formula  case  theory  remark  mean CN_eff(La)  mean La–ligand bond length [Å]  mean Bader charge qB of lanthanum [e]  shortest interatomic distance between La and H [Å]  mean change in the vectors of bonds distant from the dopant sites [Å]
unsupported (001) nanosheet comprising 6 cationic layers of m-HfO2 (P21/c)  2×1 cell, bare, doped with 1 La for Hf and 1 interstitial H per 53 Å² cell, dopants in the middle layers  r²SCAN+rVV10  not checked against measurements  6.5  2.367  2.17  3.03  0.07